First-principles data

crystal  case  method  remark  formation energy at the electrode's Fermi level (against N2 molecules and O2 molecules) [eV]
N_O in the Ru(0001)/a-HfO2/Ru(0001) stack  in amorphous HfO2, 4.9 Å from the outermost electrode layer at interface 1, site with 3 Hf nearest neighbours, areal density 10.5×10¹³ cm⁻²  LAK  one site in one model; includes a wider rearrangement of the stack; far spins add noise; not checked against measurements  3.85